Calculated properties

formula & space group & system & method & remark & calculated band gap [eV] & observed \\
\hline
Mn3Ge & Pm-3m & +3% shear strain between [001] and [110] & PBEsol+DMFT & - & 0.00 & unstrained Mn3Ge (phase not stated): band gap 0 eV (a metal, no gap) \\
trigonal BaSi2 & P-3m1, #164 & -1.5% biaxial strain in the (11-20) plane & N12-SX & - & 0.00 & unstrained BaSi2 (phase not stated): band gap 1.3 eV (indirect, approximate) \\
Fe2CoNi4 & Imm2 & - & r²SCAN & - & 0.00 & - \\
cubic KCdF3 & Pm-3m & - & HSE06 & - & 4.51 & - \\
Zr4SnSe10 & C2/m, #12 & - & SCAN+rVV10 & - & 0.36 & - \\
C5H6N2S5 & P-1, #2 & - & evGW@r2SCAN & - & 3.50 & - \\
Ti7Ni6 & R-3m & +1.5% biaxial strain in the (0001) plane, other dimensions held & HSE06 & - & 0.00 & - \\
Tl2S & P-3m1, #164 & - & PBEsol & doubtful: it relaxed to a cell whose proportions differ from the given one's by over 8% & 0.00 & Tl2S (R-3): band gap 1.2 eV \\
Ti2Mn2Ir2AlGe & P-4m2 & - & HSE06 & - & 0.00 & - \\
C12H8O2S & C2/c & - & LDA & - & 2.87 & - \\
Zr2PtSiGe & I4/m, #87 & on the lattice of Ti2PtSiGe & N12 & - & 0.00 & - \\
CaAu4In2 & I4/mmm, #139 & - & HSE06 & - & 0.00 & - \\
MgGaInSe2STe & P1 & - & r2SCAN0 & - & 3.17 & - \\
ZnY2Pd3 & P4/mmm & -2% biaxial strain in the (001) plane & SG4 & - & 0.00 & - \\
Pb2MgZnS4 & Pm, #6 & - & DSH & - & 3.03 & - \\
Ba3Ag2Bi4 & C2/m, #12 & on the lattice of Ba3Ag2Sb4 & HSE06 & - & 0.00 & - \\
GaVO4 & Pnc2 & - & DD-r2SCANH & - & 3.43 & - \\
YZrNO2 & I2_12_12_1, #24 & - & HSE06 & - & 3.45 & - \\
NbPt & Pnma, #62 & - & HISS & - & 0.00 & NbPt (phase not stated): band gap 0 eV (a metal, no gap) \\
U2Ru2Ga & P4/mbm & - & HSE06 & - & 0.00 & - \\
Co3RuAg6Cu6 & Pm & +1% uniaxial strain along [100], other dimensions held & r²SCAN & - & 0.00 & - \\
TeOBr4 & I4/m, #87 & - & HSE06 & - & 0.98 & - \\
Mg5Zr3 & I4/mmm, #139 & -4.5% biaxial strain in the (001) plane & PBEsol & - & 0.00 & - \\
C5N4 & R3c & - & DD-RSH-CAM & - & 9.68 & - \\
Na2Sc2SbCl5 & I4/mmm, #139 & at 1 GPa & rev-vdW-DF2 & - & 0.00 & - \\
PdNiPtSi2 & Pmc2_1, #26 & +1.2% biaxial strain in the (100) plane & r²SCAN & - & 0.00 & - \\
SrAg2SnS3Se & P2_1, #4 & - & evGW0@r2SCAN & - & 1.10 & - \\
SrYKSe3 & Cmcm, #63 & on the lattice of SrYAgSe3 & HSE06 & - & 1.81 & - \\
NaAlSSe & R3m, #160 & - & PBEsol & - & 1.70 & - \\
CsKCu2C4 & P4/mmm, #123 & on the lattice of KRbCu2C4 & HSE06 & - & 2.71 & - \\
Mg2Sn2P3As & C2 & - & HSE06 & - & 1.89 & - \\
Y2SeO5 & Aem2, #39 & - & SG4 & - & 3.23 & - \\